First-principles data

O-covered W(110) (14.2 O nm⁻², added to the bare surface), one impact of a neutral 25 eV Ar atom, incident along the normal, aimed at a point 0.1 Å from the highest W atom, on a line that passes 1.59 Å from O 1.2 Å above the top and 1.61 Å from O 1.2 Å above the top, slab at 0 K, depths below the host's highest atom, negative above it
functional: r2SCAN molecular dynamics
remark: one trajectory, not a mean
kinetic energy of the substrate at t = 1.2 fs: 0.00 eV
kinetic energy of the substrate at t = 7.1 fs: 0.00 eV
kinetic energy of the substrate at t = 13 fs: 0.02 eV
kinetic energy of the substrate at t = 19.1 fs: 0.44 eV
kinetic energy of the substrate at t = 27.2 fs: 3.70 eV
kinetic energy of the substrate at t = 30.4 fs: 5.21 eV

hydroxylated m-HfO2(-111) (2.3 terminal + 2.3 bridging OH nm⁻²) after 4.6 nm⁻² OH → F exchanges, one impact of a neutral 25 eV Ar atom, incident along the normal, aimed at a point 0.1 Å from the highest Hf atom, on a line that passes 1.88 Å from F 0.6 Å above the top and 0.10 Å from Hf 0.4 Å below the top, slab at 0 K, depths below the host's highest atom, negative above it
functional: r2SCAN molecular dynamics
remark: the total energy wasn't well conserved; one trajectory, not a mean
kinetic energy of the substrate at t = 39.4 fs: 12.38 eV
kinetic energy of the substrate at t = 48.5 fs: 10.97 eV
kinetic energy of the substrate at t = 57.4 fs: 9.90 eV
kinetic energy of the substrate at t = 66.3 fs: 9.07 eV
kinetic energy of the substrate at t = 108.6 fs: 4.44 eV
kinetic energy of the substrate at t = 360.6 fs: 5.10 eV

single-layer WSe2 nanosheet, one impact of a neutral 5 eV H atom, incident along the normal, aimed at a point 0.1 Å from the highest W atom, on a line that passes 1.84 Å from Se at the top and 1.87 Å from Se at the top, slab at 0 K, depths below the host's highest atom, negative above it
functional: r2SCAN molecular dynamics
remark: one trajectory, not a mean
kinetic energy of the substrate at t = 12.1 fs: 0.08 eV
kinetic energy of the substrate at t = 14.5 fs: 0.13 eV
kinetic energy of the substrate at t = 16.7 fs: 0.14 eV
kinetic energy of the substrate at t = 18.8 fs: 0.14 eV
kinetic energy of the substrate at t = 20.9 fs: 0.13 eV
kinetic energy of the substrate at t = 23 fs: 0.12 eV

structurally rearranged amorphous Si3N4 surface bearing NH2 and NH groups, one impact of a neutral 25 eV He atom, incident along the normal, on a line that passes 1.12 Å from N 4.2 Å below the top and 0.41 Å from Si 5.2 Å below the top, slab at 0 K, depths below the host's highest atom, negative above it
functional: r2SCAN molecular dynamics
remark: the pseudopotentials make the closest collision's repulsion too low; one trajectory, not a mean; a learned potential made the glass
kinetic energy of the substrate at t = 54.3 fs: 4.63 eV
kinetic energy of the substrate at t = 95 fs: 4.86 eV

p(2×2)-reconstructed clean Si(100) with buckled dimers, one impact of a neutral 25 eV Kr atom, incident along the normal, on a line that passes 1.79 Å from Si at the top and 0.84 Å from Si 1.4 Å below the top, slab at 0 K, depths below the host's highest atom, negative above it
functional: r2SCAN molecular dynamics
remark: one trajectory, not a mean
kinetic energy of the substrate at t = 1.3 fs: 0.00 eV
kinetic energy of the substrate at t = 9.8 fs: 0.00 eV
kinetic energy of the substrate at t = 18.5 fs: 0.02 eV
kinetic energy of the substrate at t = 27.2 fs: 0.16 eV
kinetic energy of the substrate at t = 36.3 fs: 0.81 eV
kinetic energy of the substrate at t = 46.3 fs: 2.55 eV

clean (0001) surface of ruthenium, one impact of a neutral 25 eV O atom, incident along the normal, aimed at a point 0.1 Å from the highest Ru atom, on a line that passes 0.10 Å from Ru at the top and 1.48 Å from Ru 2.0 Å below the top, slab at 0 K, depths below the host's highest atom, negative above it
functional: r2SCAN molecular dynamics
remark: the pseudopotentials make the closest collision's repulsion too high; one trajectory, not a mean
kinetic energy of the substrate at t = 22.3 fs: 9.36 eV
kinetic energy of the substrate at t = 67.6 fs: 3.60 eV
kinetic energy of the substrate at t = 109.6 fs: 3.61 eV

Cl-covered Cu(111) (9.1 Cl nm⁻², added to the bare surface), one impact of a neutral 15 eV Ar atom, incident along the normal, aimed at a point 0.1 Å from the highest Cu atom, on a line that passes 1.83 Å from Cl 1.6 Å above the top and 1.97 Å from Cl 1.6 Å above the top, slab at 0 K, depths below the host's highest atom, negative above it
functional: r2SCAN molecular dynamics
remark: one trajectory, not a mean
kinetic energy of the substrate at t = 320.7 fs: 5.78 eV
kinetic energy of the substrate at t = 360.9 fs: 4.32 eV

initially bare TiN(100), after adding 8.4 Cl per nm², one impact of a neutral 50 eV Ar atom, incident along the normal, aimed at a point 0.1 Å from the highest atom, which is Cl, on a line that passes 0.10 Å from Cl 2.2 Å above the top and 0.10 Å from Ti at the top, slab at 0 K, depths below the host's highest atom, negative above it
functional: r2SCAN molecular dynamics
remark: one trajectory, not a mean
kinetic energy of the substrate at t = 228.6 fs: 11.88 eV
kinetic energy of the substrate at t = 565.4 fs: 9.25 eV

pristine (100) facet of MgO, one impact of a neutral 35 eV Ar atom, incident along the normal, aimed at a point 0.1 Å from the middle of the widest gap between the top atoms, on a line that passes 1.40 Å from O at the top and 1.45 Å from Mg at the top, slab at 0 K, depths below the host's highest atom, negative above it
functional: r2SCAN molecular dynamics
remark: the total energy wasn't well conserved; one trajectory, not a mean
kinetic energy of the substrate at t = 250.9 fs: 10.00 eV
kinetic energy of the substrate at t = 334.2 fs: 9.39 eV